{"formula": "unsupported (001) slab of rutile TiO2 (space group P42/mnm) containing 10 cation layers", "case": "2×2 slab, coverage of 4 H2O per 84 Å² on each face", "xc": "r2SCAN+rVV10", "remark": "not checked against measurements", "surface excess stress parallel to the cell edge of length 9.17 Å (positive values indicate tension) [N/m]": -0.84, "surface stress ⊥ 9.17 Å cell edge (+ tensile, − compressive) [N/m]": -0.84, "magnitude of the surface stress fxy (x along the 9.17 Å cell edge) [N/m]": 0.01}